DFT results

Zn2PdLa6 (P-62m) by r²SCAN → atomic volume 29.3 Å^3/atom